Calculated properties

[r2SCAN+rVV10] hydroxylated (1̄11) surface of monoclinic HfO₂ with 2.3 terminal OH/nm² and 2.3 bridging OH/nm², band of the antisymmetric C-H stretch of CH2 bonded to C and S (mixed with the antisymmetric C-H stretch of CH3 bonded to C; one mode per cell) at the reacting site after the step OH* + EtSH → SEt* + H2O, 1.3 nm² cell (remark: not checked against measurements; the product may have lower forms): IR intensity per cell with the field normal to the surface = 3.9 km/mol
[DFT-PBEsol] hydroxylated α-cristobalite SiO₂(101) (single silanols, 4.9 OH/nm²), band of the bend of OH bonded to Hf and Si (mixed with the bend of OH bonded to Si; motion of the slab's own bonds; 2 modes per cell) at the reacting site after the step Hf-O-H* + SiH3(NiPr2) → Hf-O-SiH3* + HNiPr2 (earlier: HfCl4 binds at O-H and loses Cl as HCl, then H2O replaces the grafted group's Cl with OH, releasing HCl (three times)), 1.6 nm² cell (remark: not checked against measurements; the product may have lower forms): IR intensity per cell with the field normal to the surface = 98 km/mol
[rev-vdW-DF2] β-Si3N4(0001) with 6.0 NH2 and 6.0 NH per nm², band of the bend of NH bonded to two Si (3 modes per cell) at the reacting site before the step N-H* + Hf(OMe)4 → N-Hf(OMe)3* + MeOH, 1.5 nm² cell (remark: not checked against measurements): IR intensity per cell with the field normal to the surface = 32 km/mol
[rev-vdW-DF2] Ge(110) covered with hydrogen except at the reacting site, band of the bend of SiH bonded to two Cl and Ge (the lower in wavenumber of 2 such; one mode per cell) at the reacting site after the step SiH2Cl2(g) → SiHCl2* + H* (at two bonded surface atoms (bare Ge and bare Ge)), 1.4 nm² cell (remark: not checked against measurements; the product may have lower forms): IR intensity per cell with the field normal to the surface = 63 km/mol
[r2SCAN+rVV10] clean AlN(10-10), band of the free N-H stretch of weakly hydrogen-bonded NH2 bonded to Al and N (one mode per cell) at the reacting site after the step N2H4(g) → N2H3* + H* (at two bonded surface atoms (bare Al and bare N)), 1.2 nm² cell (remark: not checked against measurements; the product may have lower forms): IR intensity per cell with the field normal to the surface = 6.0 km/mol
[DFT-PBEsol] hydrogen-terminated silicon (110) with one hydrogen atom on every surface atom, band of the Si-H stretch of SiH bonded to three Si (12 modes per cell), 1.3 nm² cell (remark: not checked against measurements; rough, from few k-points): sum of the two in-plane components of the infrared intensity per cell = 770 km/mol
[rev-vdW-DF2] hydrogen-covered (100) face of Si₀.₅Ge₀.₅ (2×1 phase, one H bound to each dimer atom), band of the antisymmetric deformation of CH3 bonded to Si (6 modes per cell) at the reacting site after the step Si-H* + SiMe3(NMe2) → Si-SiMe3* + HNMe2, 1.2 nm² cell (remark: not checked against measurements; one random arrangement of the alloy; the product may have lower forms): IR intensity per cell with the field normal to the surface = 7.1 km/mol
[DFT-PBEsol] adsorbate-free Ru(0001), band of the rock of CH3 bonded to Ru and Si (mixed with the rock of CH3 bonded to Si; the 3rd highest in wavenumber of 3 such; 3 modes per cell) at the reacting site before the step Cl* + SiMe3* → SiMe3Cl (earlier: SiMe3Cl dissociates at its bond to Cl), 1.0 nm² cell (remark: not checked against measurements): IR intensity per cell with the field normal to the surface = 1.7 km/mol
[DFT-PBEsol] surface-hydroxylated α-Al₂O₃(0001) with bridge-bonded OH at an areal density of 15.3 nm⁻², band of the O-H stretch of weakly hydrogen-bonded OH bonded to two Al (3 modes per cell) at the reacting site after the step O-H* + MoCl5 → O-MoCl4* + HCl, 1.4 nm² cell (remark: not checked against measurements; the product may have lower forms): IR intensity per cell with the field normal to the surface = 310 km/mol
[r2SCAN+rVV10] GaN(0001), with NH2 on three in four of the top Ga atoms and NH3 on the rest, band of the N-H stretch of hydrogen-bonded NH3 bonded to Ga (mixed with the N-H stretch of hydrogen-bonded NH2 bonded to Ga; the highest in wavenumber of 3 such; 3 modes per cell), 1.0 nm² cell (remark: not checked against measurements; the slab has an unscreened polarization field): IR intensity per cell with the field normal to the surface = 0.6 km/mol
[rev-vdW-DF2] H-terminated 4H-SiC(0001̄) with bilayer steps, band of the umbrella of SiH3 bonded to Si (one mode per cell) at the reacting site after the step SiH2(g) + H* → SiH3* (at a surface Si atom at a step's edge; with very narrow terraces), 2.6 nm² cell (remark: not checked against measurements; the product may have lower forms): IR intensity per cell with the field normal to the surface = 47 km/mol
[DFT-PBEsol] zinc-blende ZnS(110) with 1 ML of H₂S (one per surface Zn), one-third dissociated into SH and H, band of the S-H stretch of SH bonded to three Zn (2 modes per cell), 1.2 nm² cell (remark: not checked against measurements; rough, from few k-points): sum of the two in-plane components of the infrared intensity per cell = 750 km/mol